1. amorphous In-Ga-Zn oxide (In:Ga:Zn = 1:3:6), O atom (bonded to 1 Ga and 3 Zn at 1.87 to 2.13 Å), defect-free, quenched sample 4: r2SCAN with semicore states (remark: such values missed their lab check; a learned potential made the glass) oxygen-17 quadrupolar coupling C_Q 0.80 MHz
2. dissociative ionization of gaseous CFI into CI + F⁺ + 2 e⁻ by electron impact: B2GP-PLYP-D3(BJ)//ωB97X-D3(BJ) (remark: this method's mean absolute error is over its lab check's limit) 0 K thermochemical threshold energy 22.21 eV
3. silanol-terminated α-quartz SiO2(0001) slab (geminal SiOH: 9.7 nm⁻²), Al atom (bonded to O and 2 C, and to O of the surface) of intact adsorbed AlMe2(OiPr), at a coverage of 0.70/nm²: r2SCAN+rVV10 d_Al-O 1.78 Å, shortest Al–C bond 1.95 Å, d_max(Al–C) 1.96 Å, length of the Al-O bond to the substrate 1.95 Å, height h above the top non-H atom of the adsorbate-free slab 1.8 Å
4. nickel interstitial in amorphous Al2O3, charge +1, Fermi level at the gap centre, ⟨lowest-energy site⟩ averaged over the simulation cells: DFT (r2SCAN) (remark: not checked against measurements; a learned potential made the glass; the glass settled further in some cells) dissolution energy relative to bulk Ni 1.52 eV, incorporation energy relative to an isolated Ni atom -3.07 eV
5. alpha-aluminium oxide (space group R-3c, rhombohedral), Na-on-Al substitution (NaAl), charge -2, atom: Al with 6 O at 1.89 to 1.93 Å, 2.7 Å from the defect: PBEsol ΔSCF on r2SCAN geometries (remark: such values missed their lab check, which had only other elements) change in aluminum 2p binding energy from its perfect-crystal value -1.11 eV
6. the reaction Si2H6* → SiH3SiH2* + H* on Mo(110) precovered with 1.7 (CH3)3CN per nm², 1.75 nm² cell: optB88-vdW//rev-vdW-DF2 (remark: the same calculation in rev-vdW-DF2 missed its lab check on clean surfaces' barriers; the saddle is mainly another motion than the bond's breaking) E_a,rev (from separately adsorbed products) 2.76 eV, apparent activation barrier, referenced to the gas-phase reactant -0.36 eV
7. H-terminated Si(110) surface, one H atop each top Si atom, after Br substitution of 9.6 H nm⁻², removal of one surface atom as SiBr2(g), 1.25 nm² surface cell: HSE06//r2SCAN+rVV10 (remark: not checked against measurements; a rebuilt layer, which a real surface needn't reach; an upper bound) removal energy of the most easily removed site found, with surface species providing any ligands 3.43 eV
8. amorphous InGaZnO4 (cooled at 3 K/ps), O atom (bonded to 1 In, 1 Ga and 1 Zn; 2.63 Å from the defect) at an O vacancy holding one H (charge +1; as H on metal; the missing O was bonded to 1 In, 1 Ga and 2 Zn; nearest metals Ga at 1.9 Å, Zn at 2.1 Å, Zn at 2.5 Å, In at 2.6 Å and Ga at 3.5 Å): DFT (r2SCAN) (remark: not checked against measurements; a learned potential made the glass; without the cell's charged background, about 0.2 eV higher per unit of positive charge; with the core hole its sign may differ) initial-state contribution to the O 1s binding energy shift from the average over O atoms in the defect-free film 0.10 eV, O 1s binding energy shift without final-state effects, relative to the same atom in the absence of the defect 0.33 eV
9. ordered In0.125Al0.875N (space group Cm, monoclinic), C interstitial (C_i), ordered phase of the alloy: hybrid DFT (HSE06) (remark: a lower state may be missing; the host's gap may be too narrow; this method missed its lab check) (+4/+2) CTL above the VBM 0.57 eV, (+4/+2) CTL below the CBM 3.98 eV, (+2/+1) CTL above the VBM 1.99 eV, (+2/+1) CTL below the CBM 2.56 eV, (+1/0) CTL above the VBM 2.75 eV, (+1/0) CTL below the CBM 1.80 eV
10. Al_Si in ZrSi2(021) (Si termination, depth 0.4 Å), axes c < a < b: rev-vdW-DF2 (remark: this method missed its lab check on pure metals) substitutional energy of Al at the Si site (μ_Al and μ_Si from the pure solids) 0.40 eV, segregation energy relative to the equivalent site 5.3 Å below the surface (negative if this site is favored) 0.09 eV
11. Co at the (11-24)[1-100] symmetric tilt grain boundary in hcp Ru, substitutional solute on the Ru site, 3.1 atoms nm⁻²: DFT (r2SCAN) smallest distance between an cobalt atom and any ruthenium atom 2.29 Å, Bader charge of the Co solute 0.18 e, GB expansion along the plane normal, referenced to the clean GB -0.08 Å
12. an isolated pair of neutral H and Sr atoms, lowest electronic state found, relative to the separate atoms: scalar-relativistic Hartree-Fock (remark: not checked against measurements) interatomic potential at 0.6 Å 67.13 eV, interatomic potential at 0.7 Å 42.38 eV, interatomic potential at 0.8 Å 27.96 eV, interatomic potential at 0.9 Å 18.98 eV, interatomic potential at 1 Å 13.11 eV, interatomic potential at 1.1 Å 9.071 eV
13. amorphous Si3N4, surface groups: 4.3 NH2/nm² + 4.3 NH/nm², reaction [C2H3O2]* + Mo(MeCp)(CO)2(NO) → [C2H3O2]Mo(MeCp)(CO)(NO)* + CO (Mo(MeCp)(CO)2(NO) = dicarbonyl(methylcyclopentadienyl)(nitrosyl)molybdenum) at a full inhibitor layer of acetic acid (bound by AcOH + NH2* → C2H3O2* + NH3; 4.3 per nm²), in-plane cell area 1.16 nm², pressure of the gas 10 Pa: transition-state theory on r2SCAN+rVV10 (remark: not checked against measurements; an unconfirmed saddle; its edge-sharing tetrahedra may be unusually reactive; one patch of a glass that a learned potential made; the slab has a lower form; with estimated vibrations) base-10 logarithm of the per-site net rate in s⁻¹ at 150 °C, assuming no competing reactions -15.5, base-10 logarithm of the per-site net rate in s⁻¹ at 250 °C, assuming no competing reactions -12.9, base-10 logarithm of the per-site net rate in s⁻¹ at 350 °C, assuming no competing reactions -11.1
14. gas-phase reaction Hf(MeCp)2Me(OMe) + H2O → Hf(MeCp)2(OH)(OMe) + CH4: transition-state theory on ωB97M-V//PBE0-D3(BJ) (remark: not checked against measurements; the barrier from the reactants' complex may be much higher) log10 of the pseudo-first-order rate coefficient (s⁻¹) at 200 °C under 100 Pa of the co-reactant -4.6, log10 of the pseudo-first-order rate coefficient (s⁻¹) at 300 °C under 100 Pa of the co-reactant -3.5, log10 of the pseudo-first-order rate coefficient (s⁻¹) at 400 °C under 100 Pa of the co-reactant -2.6
15. gas-phase dissociation TeH(NEtMe) → Te(NEtMe) + H: CCSD(T)//ωB97X-D3(BJ) (remark: not checked against measurements) ΔE_diss(0 K) 2.53 eV
16. ThCr2Si2-type Co2ScSi2, monocrystalline with (111) top facet, current flow in the plane of that facet and normal to [1-10], zero surface specularity: r2SCAN + a Boltzmann size-effect model (remark: not checked against measurements; its bulk resistivity comes from a calculation that missed its lab check) resistivity of a 5 nm wide square wire at 295 K 26.8 μΩ-cm, resistivity of a 10 nm wide square wire at 295 K 18.2 μΩ-cm, resistivity of a 20 nm wide square wire at 295 K 13.8 μΩ-cm